EI fragmentation of gaseous Hf(NH3) to Hf⁺ (Hf(NH3) + e⁻ → Hf⁺ + NH3 + 2e⁻) by r2SCAN-D4//ωB97X-D3(BJ) (remark: not checked against measurements; an atom's spin-orbit lowering may be too small) -> thermochemical threshold at 0 K 7.26 eV
gas-phase dissociative electron attachment e⁻ + PhEt → CH2Ph + CH3⁻, parent molecule: ethylbenzene by CCSD(T)//ωB97X-D3(BJ) (remark: not checked against measurements) -> thermochemical threshold at 0 K 3.26 eV
process GaCl3(PH3)(g) + e⁻ → GaCl2(PH3)(g) + Cl⁺(g) + 2e⁻ by r2SCAN-D4//ωB97X-D3(BJ) (remark: not checked against measurements) -> thermochemical threshold at 0 K 17.30 eV
gas-phase dissociative ionization e⁻ + Ir(C5Me5)(C2H4)2 → Ir(C5Me5)(C2H4)⁺ + C2H4 + 2 e⁻ by ωB97M-V//ωB97X-D3(BJ) (remark: not checked against measurements) -> thermochemical threshold at 0 K 8.24 eV
the gas-phase dissociative ionization e⁻ + SnOCl2 → SnCl2⁺ + O + 2 e⁻ by r2SCAN-D4//ωB97X-D3(BJ) (remark: not checked against measurements) -> thermochemical threshold at 0 K 12.26 eV
reaction ReO2Cl2(g) + e⁻ → ReO2Cl(g) + Cl⁻(g) by ωB97M-V//ωB97X-D3(BJ) (remark: not checked against measurements) -> thermochemical threshold at 0 K -0.44 eV
gas-phase reaction e + FeF → F⁺ + Fe + 2e by CCSD(T)//ωB97X-D3(BJ) (remark: not checked against measurements; a ground state's spin is unsure) -> thermochemical threshold at 0 K 22.03 eV
gas-phase dissociative ionization e⁻ + HfEt(NMe2)3 → Hf(NMe2)3⁺ + C2H5 + 2 e⁻ by ωB97M-V//ωB97X-D3(BJ) (remark: not checked against measurements) -> thermochemical threshold at 0 K 8.52 eV
gas-phase dissociative ionization e⁻ + PhCN → Ph + CN⁺ + 2 e⁻, parent molecule: benzonitrile by r2SCAN-D4//ωB97X-D3(BJ) -> thermochemical threshold at 0 K 19.49 eV
gas-phase dissociative ionization e⁻ + BiPh2 → BiPh⁺ + Ph + 2 e⁻ by PBE0-D3(BJ)//ωB97X-D3(BJ) (remark: not checked against measurements) -> thermochemical threshold at 0 K 9.43 eV
the gas-phase dissociative electron attachment e⁻ + Rh(EtCp)(CO) → Rh(EtCp)⁻ + CO by r2SCAN-D4//ωB97X-D3(BJ) (remark: not checked against measurements; a ground state's spin is unsure) -> thermochemical threshold at 0 K 1.64 eV
formation of the RuI(CO)4⁺/I⁻ ion pair in electron collisions with free RuI2(CO)4 molecules by B2GP-PLYP-D3(BJ)//ωB97X-D3(BJ) (remark: not checked against measurements) -> thermochemical threshold at 0 K 6.85 eV
the gas-phase ion-pair formation e⁻ + MoMeCl2 → MoCl2⁻ + CH3⁺ + e⁻ by r2SCAN-D4//ωB97X-D3(BJ) (remark: not checked against measurements) -> thermochemical threshold at 0 K 10.20 eV
the gas-phase dissociative ionization e⁻ + CuCp(py) → Cu(py)⁺ + Cp + 2 e⁻, py: pyridine by r2SCAN-D4//ωB97X-D3(BJ) (remark: not checked against measurements) -> thermochemical threshold at 0 K 9.02 eV
the gas-phase ion-pair formation e⁻ + Si(SiCl3)Cl2 → SiCl2⁺ + SiCl3⁻ + e⁻ by PBE0-D3(BJ)//ωB97X-D3(BJ) (remark: not checked against measurements) -> thermochemical threshold at 0 K 8.35 eV
gas-phase dissociative electron attachment e⁻ + AlCl2(StBu) → AlCl2 + StBu⁻ by ωB97M-V//ωB97X-D3(BJ) (remark: not checked against measurements) -> thermochemical threshold at 0 K 1.86 eV
gas-phase dissociative electron attachment e⁻ + WF5(NEt2) → WF5 + NEt2⁻ by r2SCAN-D4//ωB97X-D3(BJ) (remark: not checked against measurements) -> thermochemical threshold at 0 K 2.67 eV
the gas-phase dissociative electron attachment e⁻ + Al(nPr)Cl2 → AlCl2 + nPr⁻ by r2SCAN-D4//ωB97X-D3(BJ) (remark: not checked against measurements) -> thermochemical threshold at 0 K 3.28 eV
dissociative electron attachment to gas-phase Sc(NH2)3 producing Sc(NH2)2⁻ and NH2 by ωB97M-V//ωB97X-D3(BJ) (remark: not checked against measurements) -> thermochemical threshold at 0 K 3.76 eV
the gas-phase dissociative ionization e⁻ + NbO(OMe) → NbO + OCH3⁺ (rearranged) + 2 e⁻ by PBE0-D3(BJ)//ωB97X-D3(BJ) (remark: not checked against measurements) -> thermochemical threshold at 0 K 11.34 eV
the gas-phase dissociative ionization e⁻ + IrOI → IrO + I⁺ + 2 e⁻ by PBE0-D3(BJ)//ωB97X-D3(BJ) (remark: not checked against measurements; includes a large, rough spin-orbit shift; a ground state's spin is unsure) -> thermochemical threshold at 0 K 13.17 eV
gas-phase dissociative electron attachment e⁻ + W(NtBu)2(NMe2) → W(NtBu)(NMe2) + NtBu⁻ by ωB97M-V//ωB97X-D3(BJ) (remark: not checked against measurements; a ground state's spin is unsure) -> thermochemical threshold at 0 K 5.49 eV
e + GeH3(SH) → SH + GeH3+ + 2e (dissociative ionization, gas phase) by B2GP-PLYP-D3(BJ)//ωB97X-D3(BJ) (remark: not checked against measurements) -> thermochemical threshold at 0 K 11.18 eV
the gas-phase dissociative ionization e⁻ + RuCpEt(CO) → RuCpEt + CO⁺ + 2 e⁻ by r2SCAN-D4//ωB97X-D3(BJ) (remark: not checked against measurements) -> thermochemical threshold at 0 K 16.41 eV